Calculated properties

Within HISS, V_Ga near the interface of Al2O3 with the (110) face of In0.5Ga0.5As (9.1 Å toward the In0.5Ga0.5As interior from interface 2, at the lower (110) face of In0.5Ga0.5As against Al2O3, 4 As neighbour shell) (remark: one site in one model; a metastable level in HSE06; the same calculation in HSE06 missed its lab check) is found to have a -1/-2 trap level above the In0.5Ga0.5As valence band edge of 0.36 eV and a -2/-3 trap level above the In0.5Ga0.5As valence band edge of 0.61 eV.